First-principles data

## amorphous indium gallium zinc oxide with an atomic ratio of In:Ga:Zn = 2:3:1, In atom (bonded to 5 O at 2.08 to 2.25 Å), defect-free quenched configuration #5
r²SCAN with semicore states results
remark: such values missed their lab check, which had only other elements; a learned potential made the glass
¹¹⁵In nuclear quadrupole coupling constant (C_Q): -290 MHz

## O vacancy with 2 N in place of 2 O beside it near the interface of orthorhombic Hf0.5Zr0.5O2(100) on amorphous SiO2, depth into orthorhombic Hf0.5Zr0.5O2 from interface 1: 0.3 Å
HISS results
remark: one site in one model; one charge is only metastable; the defect moves or rebonds away from this site; includes a wider rearrangement of the stack; the same calculation in HSE06 missed its lab check
ε(0/-1) − E_VBM (orthorhombic Hf0.5Zr0.5O2): 7.76 eV

## the reactant complex of the gas-phase oxidative addition Ru(CH3)Cp(CO) + Cl2 → Ru(CH3)CpCl2(CO), singlet
ωB97M-V//ωB97X-D3(BJ) results
remark: not checked against measurements
ΔH_298 with respect to the isolated reactants: -72.8 kJ mol⁻¹

## monoclinic gallium oxide, Se_O defect, three-coordinated O site next to two octahedral Ga, defect charge +2, Se relaxed away from the ideal site, carrier scattering omitted, average over directions
HSE06 (partly with r²SCAN force constants) + T-matrix and Boltzmann transport results
remark: the same calculation in r2SCAN missed its lab check on dopants that give free carriers; the defect's scattering is probably a little low
defect density required to reduce the lattice thermal conductivity by 10% at room temperature: 2.6e+19 cm^-3
defect density required to reduce the lattice thermal conductivity by 50% at room temperature: 4.1e+20 cm^-3

## amorphous HfAl2O5, reaction Hf-O + HBr → Hf-Br + H-O of one molecule with one Hf-O bond, at one 2.04 Å bond picked for a low transition state and for a low product, with the attacked Hf bonded to 7 O, and the leaving O to 3 Hf at angles of 99° and 111° to the bond
PBE0-D3(BJ) on r²SCAN+rVV10 geometries results
remark: a learned potential made the glass
theoretical HOMO–LUMO gap at Γ of the initial molecule-free cell: 6.58 eV

## atomic I adsorbed on Si-terminated CoSi2(111) precovered with 1.3 iPr-amd per nm², 1.49 nm² cell, iPr-amd: N,N'-diisopropylacetamidinate
optB88-vdW//rev-vdW-DF2 results
remark: the same calculation in rev-vdW-DF2 missed its lab check on clean surfaces; the clean surface's cell may differ in width
change in adsorption energy relative to the clean surface (positive = weaker binding): -0.09 eV

## hexagonal lanthanum oxide, C_O defect, N↑ − N↓ equivalent to 2 μB at q = +2 and 1 μB at q = +1
DFT-HSE06 results
remark: one charge is never the lowest (negative U); the host also self-traps holes; such values missed their lab check
emission linewidth at 0 K for hole capture by the +1 charge state: 0.44 eV

## 4H-silicon carbide, vanadium at the Si position neighboring P at the C position, 4H phase, +2 charge state, C_3v configuration
HSE06 at r²SCAN's lattice results
⟨d(P–Si)⟩ over 3 Si neighbors of the defect P: 2.180 Å

## clean aluminum (111) surface, ordered monolayer of the carboxylic acid C9H18O2 (R-COOH → RCOO* + ½ H2, R = octyl), areal density 4.15 nm⁻², 2-molecule supercell
r²SCAN+rVV10 on rev-vdW-DF2 geometries results
remark: not checked against measurements
work function of the bare surface: 4.15 eV

## SiH3CH3* → SiH2CH3* + H* step on Si-terminated t-WSi2(112) at a N(CH3)2 precoverage of 4.0 nm⁻², slab cell with a surface area of 1.24 nm²
rev-vdW-DF2 results
remark: not checked against measurements
ΔE_rxn (species adsorbed separately): -0.56 eV

## HCOOH* → HCOO* + H* on Ru(0001) already carrying 4.9 × 10¹⁴ C2H5/cm², slab cell with a surface area of 1.02 nm²
harmonic transition-state theory on r²SCAN+rVV10//rev-vdW-DF2 results
remark: the same calculation in rev-vdW-DF2 missed its lab check on clean surfaces' barriers; the layer has a lower arrangement that the search missed; the search may have missed a lower arrangement of the layer; any barrier to entering the layer is left out
log10 of the reactive uptake coefficient at 300 °C, excluding site blocking by the layer: 0.0

## cubic iridium (Fm-3m, No. 225), manganese impurity atom on the (111) facet, unreconstructed vicinal (332), close-packed B-type steps (triangular microfacet), terrace width 12.5 Å, one Mn per 8.1 Å of step length, Mn adatom at an hcp terrace site
r²SCAN+rVV10 on rescaled PBEsol geometries results
magnetic moment on the Mn atom: 4.1 Bohr magnetons

## HfO2 (Pca21), In on Hf's site, charge +1, spin 1, about C1 symmetry, nucleus: O with 3 Hf at 2.11 to 2.25 Å and 1 O at 2.34 Å, 4.43 Å from the atom with the most spin
r²SCAN on HSE06 geometries results
remark: a lower, rearranged state exists; the electron may be partly the host's own; in a test radical the isotropic part was over 25% off the all-electron value
a_iso(¹⁷O): -32.5 MHz
anisotropic part b of the ¹⁷O hyperfine interaction (A∥ = a_iso + 2b): -31.1 MHz

## gas-phase protolysis Ru(Me-amd)2(CO)2 + CH3OH → Ru(Me-amd)(CH3O)(CO)2 + HMe-amd, HMe-amd: N,N'-dimethylacetamidine, Me-amd: N,N'-dimethylacetamidinate
ωB97M-V//ωB97X-D3(BJ) (ωB97X-V for some structures) results
remark: this method missed its lab check on transition metals' reaction enthalpies
molar reaction enthalpy ΔrH at T = 298 K: 115.3 kJ mol⁻¹
Gibbs free energy of reaction at 100 °C and 1 bar: 102.4 kJ mol⁻¹
Gibbs free energy of reaction at 200 °C and 1 bar: 97.6 kJ mol⁻¹
Gibbs free energy of reaction at 300 °C and 1 bar: 92.6 kJ mol⁻¹
Gibbs free energy of reaction at 400 °C and 1 bar: 87.3 kJ mol⁻¹

## hydroxylated (0001) surface of α-Al2O3 with a bridging OH density of 15.3 nm⁻², Si atom (in C4H13N2Si; bonded to H and 2 N, and to O of the surface) of the adsorbed product of the step O-H* + SiH(NMe2)3 → O-SiH(NMe2)2* + HNMe2, adsorbate coverage of 0.73 per nm²
r²SCAN ΔSCF on r²SCAN+rVV10 geometries results
remark: not checked against measurements; the product may have lower forms
initial-state part of the Si 2p3/2 shift (relative to Si bonded to H and 3 N in gaseous SiH(NMe2)3): 0.30 eV

## Ta(110) with 4.9×10¹⁴ Cl/cm² on its terrace, etch step *TaCl2 + *Cl → TaCl3(g) (the Ta is an adatom, and takes Cl from the terrace), 1.23 nm² slab cell
rev-vdW-DF2//r²SCAN+rVV10 results
remark: not checked against measurements; a higher saddle may lie on the way; the product is barely a minimum
reverse barrier from the adsorbed products: 0.03 eV